First-principles data

1. a-HfO2 on monolayer WSe2, W atom (bonded to 5 Se at 2.50 to 2.52 Å; 2.6 Å from the defect's centre; 3.1 Å into the monolayer WSe2 from the other interface) at a Se vacancy (charge -1; spin moment 1 μB; 1.6 Å into the monolayer WSe2 from the interface) in a stack: r2SCAN ΔSCF on HSE06+D3(BJ) geometries (remark: atoms' shifts narrowly missed their lab check; one small model of the interface; the mean of any spin-split line) core-level W 4f binding-energy shift (relative to the same atom without the defect) -0.70 eV